First-principles data

Formula  System  Functional  Remark  Result
aqueous reaction H15FSi10 (SMILES F[Si]12[SiH2][SiH]3[SiH2][SiH]([SiH2][SiH]([SiH2]3)[SiH2]1)[SiH2]2) + HOCl → HCl + H15FOSi10 (SMILES F[Si]12O[SiH2][SiH]3[SiH2][SiH]([SiH2][SiH]([SiH2]3)[SiH2]1)[SiH2]2)  purely implicit solvation in pure water, undissociated molecules at 1 M  DLPNO-CCSD(T)/CBS//B3LYP-D4 plus ωB97M-V/SMD solvation  checked against only a few measurements  reaction Gibbs energy ΔrG at 25 °C -415.3 kJ/mol
SiH3(CH3) + H2O2 → SiH2(OH)(CH3) + H2O (in water)  purely implicit solvation in pure water, undissociated molecules at 1 M  r2SCAN-D4/SMD//B3LYP-D4  checked against only a few measurements  reaction Gibbs energy ΔrG at 25 °C -419.3 kJ/mol
aqueous reaction H2O2 + H16Ge10O2 (SMILES [OH][Ge]1([OH])[GeH]2[GeH2][GeH]3[GeH2][GeH]([GeH2]2)[GeH2][GeH]1[GeH2]3) → H2O + H16Ge10O3 (SMILES [OH][Ge]1([OH])[O][GeH]2[GeH2][GeH]3[GeH2][GeH]([GeH2]2)[GeH2][GeH]1[GeH2]3)  purely implicit solvation in pure water, undissociated molecules at 1 M  r2SCAN-D4/SMD//B3LYP-D4  checked against only a few measurements  reaction Gibbs energy ΔrG at 25 °C -358.6 kJ/mol
aqueous reaction Si(CH3)2(OSiH3)(CH=CH2) + HF → SiF(CH3)2(CH=CH2) + SiH3(OH)  purely implicit solvation in pure water, undissociated molecules at 1 M  DLPNO-CCSD(T)/CBS//B3LYP-D4 plus ωB97M-V/SMD solvation  checked against only a few measurements; the continuum hydrates HF too weakly  reaction Gibbs energy ΔrG at 25 °C -32.7 kJ/mol
the aqueous reaction H2O + SiH2(OH)(SiH3) → SiH(OH)2(SiH3) + H2  undissociated molecules at 1 mol/L in pure water, no explicit solvent  PBE0-D3(BJ)/SMD//B3LYP-D4  checked against only a few measurements  reaction Gibbs energy ΔrG at 25 °C -70.6 kJ/mol
aqueous reaction SiF3(C≡CH) + H2O → C2H2 + SiF3(OH)  purely implicit solvation in pure water, undissociated molecules at 1 M  DLPNO-CCSD(T)/CBS//B3LYP-D4 plus ωB97M-V/SMD solvation  checked against only a few measurements  reaction Gibbs energy ΔrG at 25 °C -73.4 kJ/mol
H3PO4 + Si(OH)2(OSiH3)(CH2CH2CF3) = Si(OH)2(CH2CH2CF3)(OP(O)(OH)2) + SiH3(OH) (aqueous, forward reaction)  purely implicit solvation in pure water, undissociated molecules at 1 M  ωB97M-V/SMD//B3LYP-D4  checked against only a few measurements  reaction Gibbs energy ΔrG at 25 °C 10.8 kJ/mol; electronic reaction energy ΔE 2.1 kJ/mol
H2O + Zn(OH)(SH)(H2O)2 → H2S + Zn(OH)2(H2O)2 (in water)  purely implicit solvation in pure water, undissociated molecules at 1 M  r2SCAN-D4/SMD//B3LYP-D4  checked against only a few measurements  reaction Gibbs energy ΔrG at 25 °C 49.5 kJ/mol
SiF3(OGa(OH)2(H2O)) → SiF3(OP(O)(OH)2) step in water (H3PO4 consumed, Ga(OH)3(H2O) produced)  purely implicit solvation in pure water, undissociated molecules at 1 M  ωB97M-V/SMD//B3LYP-D4  checked against only a few measurements  reaction Gibbs energy ΔrG at 25 °C 45.4 kJ/mol; electronic reaction energy ΔE 52.2 kJ/mol
formation of Al(OH)2(NH2)(H2O) and AlF3(H2O) from HF and Al(OH)2(NHAlF2(H2O))(H2O) in aqueous solution  purely implicit solvation in pure water, undissociated molecules at 1 M  ωB97M-V/C-PCM//B3LYP-D4  checked against only a few measurements  reaction Gibbs energy ΔrG at 25 °C -73.0 kJ/mol
the aqueous reaction H2O2 + Ga(OH)2(NHGaF(OH)(H2O))(H2O) → GaF(OH)(OOH)(H2O) + Ga(OH)2(NH2)(H2O)  undissociated molecules at 1 mol/L in pure water, no explicit solvent  ωB97M-V/SMD//B3LYP-D4  checked against only a few measurements  reaction Gibbs energy ΔrG at 25 °C 9.2 kJ/mol; electronic reaction energy ΔE 21.1 kJ/mol
process HCl + Sn(OH)3(OSnF(OH)2) → SnFCl(OH)2 + Sn(OH)4 in the aqueous phase  purely implicit solvation in pure water, undissociated molecules at 1 M  PBE0-D3(BJ)/SMD//B3LYP-D4  checked against only a few measurements  reaction Gibbs energy ΔrG at 25 °C -62.9 kJ/mol
the aqueous reaction H10F2N4Si4 (SMILES F[Si]1(F)N[SiH2]N[SiH2]N[SiH2]N1) + H3PO4 → SiF2(OP(O)(OH)2)(NHSiH2NHSiH2NHSiH2NH2)  undissociated molecules at 1 mol/L in pure water, no explicit solvent  LC-ωPBE-D3(BJ)/SMD//B3LYP-D4  checked against only a few measurements  reaction Gibbs energy ΔrG at 25 °C -42.4 kJ/mol
H2O + Ge(OH)(OGeH3)3 → GeH3(OH) + Ge(OH)2(OGeH3)2 (in water)  purely implicit solvation in pure water, undissociated molecules at 1 M  ωB97M-V/SMD//B3LYP-D4  checked against only a few measurements  reaction Gibbs energy ΔrG at 25 °C -2.0 kJ/mol; electronic reaction energy ΔE 16.3 kJ/mol
the aqueous reaction H2O2 + Si(OH)3(SbH2) → H2O + Si(OH)3(OSbH2)  undissociated molecules at 1 mol/L in pure water, no explicit solvent  ωB97M-V/C-PCM//B3LYP-D4  checked against only a few measurements  reaction Gibbs energy ΔrG at 25 °C -425.6 kJ/mol
H2O2 + SiF(OH)(GeH3)2 → H2O + SiF(OH)(GeH3)(OGeH3) (in water)  purely implicit solvation in pure water, undissociated molecules at 1 M  PBE0-D3(BJ)/SMD//B3LYP-D4  checked against only a few measurements  reaction Gibbs energy ΔrG at 25 °C -453.7 kJ/mol
aqueous reaction Si(CH3)2(OSiH3)(CH=CH2) + H3PO4 → Si(CH3)2(CH=CH2)(OP(O)(OH)2) + SiH3(OH)  purely implicit solvation in pure water, undissociated molecules at 1 M  LC-ωPBE-D3(BJ)/SMD//B3LYP-D4  checked against only a few measurements  reaction Gibbs energy ΔrG at 25 °C -1.5 kJ/mol
formation of AlCl3(H2O) and Al(OH)3(H2O) from HCl and Al(OH)2(OAlCl2(H2O))(H2O) in aqueous solution  purely implicit solvation in pure water, undissociated molecules at 1 M  ωB97M-V/C-PCM//B3LYP-D4  checked against only a few measurements  reaction Gibbs energy ΔrG at 25 °C 26.0 kJ/mol
the aqueous reaction HF + Ge(GeH3)2(OGeH3)2 → GeF(GeH3)(OGeH3)2 + GeH4  undissociated molecules at 1 mol/L in pure water, no explicit solvent  ωB97M-V/SMD//B3LYP-D4  checked against only a few measurements; the continuum hydrates HF too weakly  reaction Gibbs energy ΔrG at 25 °C -58.3 kJ/mol; electronic reaction energy ΔE -49.3 kJ/mol
the aqueous reaction H2O2 + Si(OSiH3)3(NHSiH3) → SiH3(NH2) + Si(OOH)(OSiH3)3  undissociated molecules at 1 mol/L in pure water, no explicit solvent  PBE0-D3(BJ)/SMD//B3LYP-D4  checked against only a few measurements  reaction Gibbs energy ΔrG at 25 °C -3.7 kJ/mol
CH3C(O)OOH + Si(OH)(CH3)(OSiH3)2 → CH3COOH + Si(OH)(OCH3)(OSiH3)2 (in water)  purely implicit solvation in pure water, undissociated molecules at 1 M  PBE0-D3(BJ)/SMD//B3LYP-D4  checked against only a few measurements  reaction Gibbs energy ΔrG at 25 °C -316.8 kJ/mol
HCl + Si(OH)3(OGeF3) → Si(OH)4 + GeF3Cl (in water)  purely implicit solvation in pure water, undissociated molecules at 1 M  LC-ωPBE-D3(BJ)/SMD//B3LYP-D4  checked against only a few measurements  reaction Gibbs energy ΔrG at 25 °C -16.8 kJ/mol
SiF(OH)2(CH3) + S(O)2(OH)(OOH) → SiF(OH)2(OCH3) + H2SO4 (in water)  purely implicit solvation in pure water, undissociated molecules at 1 M  LC-ωPBE-D3(BJ)/SMD//B3LYP-D4  checked against only a few measurements  reaction Gibbs energy ΔrG at 25 °C -345.0 kJ/mol
S(O)2(OH)(OOH) + SiH(OH)3 → H2SO4 + Si(OH)4 (in water)  purely implicit solvation in pure water, undissociated molecules at 1 M  ωB97M-V/SMD//B3LYP-D4  checked against only a few measurements  reaction Gibbs energy ΔrG at 25 °C -468.1 kJ/mol; electronic reaction energy ΔE -475.7 kJ/mol
aqueous reaction S(O)2(OH)(OOH) + H16OSi10 (SMILES O[SiH]1[SiH]2[SiH2][SiH]3[SiH2][SiH]([SiH2]2)[SiH2][SiH]1[SiH2]3) → H2SO4 + H16O2Si10 (SMILES O[SiH]1O[SiH]2[SiH2][SiH]3[SiH2][SiH]([SiH2]2)[SiH2][SiH]1[SiH2]3)  purely implicit solvation in pure water, undissociated molecules at 1 M  ωB97M-V/C-PCM//B3LYP-D4  checked against only a few measurements  reaction Gibbs energy ΔrG at 25 °C -522.6 kJ/mol
Br2 + Zn(OH)(SeH)(H2O)2 → ZnBr(OH)(H2O)2 + SeHBr (in water)  purely implicit solvation in pure water, undissociated molecules at 1 M  ωB97M-V/C-PCM//B3LYP-D4  checked against only a few measurements  reaction Gibbs energy ΔrG at 25 °C -115.6 kJ/mol
SiF3(NHCH3) + HF → CH3(NH2) + SiF4 (in water)  purely implicit solvation in pure water, undissociated molecules at 1 M  LC-ωPBE-D3(BJ)/SMD//B3LYP-D4  checked against only a few measurements; the continuum hydrates HF too weakly  reaction Gibbs energy ΔrG at 25 °C -43.5 kJ/mol
HOCl + Ge(GeH3)4 → HCl + Ge(GeH3)3(OGeH3) (in water)  purely implicit solvation in pure water, undissociated molecules at 1 M  r2SCAN-D4/SMD//B3LYP-D4  checked against only a few measurements  reaction Gibbs energy ΔrG at 25 °C -241.4 kJ/mol
Si(OH)2(NH2)2 + H2O2 → NH3 + Si(OH)2(NH2)(OOH) (in water)  purely implicit solvation in pure water, undissociated molecules at 1 M  PBE0-D3(BJ)/SMD//B3LYP-D4  checked against only a few measurements  reaction Gibbs energy ΔrG at 25 °C -24.0 kJ/mol
the aqueous reaction H2O2 + GeH(OH)(SiH3)2 → H2O + GeH(OOH)(SiH3)2  undissociated molecules at 1 mol/L in pure water, no explicit solvent  PBE0-D3(BJ)/SMD//B3LYP-D4  checked against only a few measurements  reaction Gibbs energy ΔrG at 25 °C 6.4 kJ/mol
H3PO4 + Hf(OH)(OSiH3)3 = P(O)(OH)2(OHf(OH)(OSiH3)2) + SiH3(OH) (aqueous, forward reaction)  purely implicit solvation in pure water, undissociated molecules at 1 M  r2SCAN-D4/SMD//B3LYP-D4  checked against only a few measurements  reaction Gibbs energy ΔrG at 25 °C -1.9 kJ/mol
Sn(OH)(CH3)2(OSn(OH)2(CH3)) → Sn(OH)(CH3)2(OP(O)(OH)2) step in water (H3PO4 consumed, Sn(OH)3(CH3) produced)  purely implicit solvation in pure water, undissociated molecules at 1 M  ωB97M-V/SMD//B3LYP-D4  checked against only a few measurements  reaction Gibbs energy ΔrG at 25 °C -44.8 kJ/mol; electronic reaction energy ΔE -35.9 kJ/mol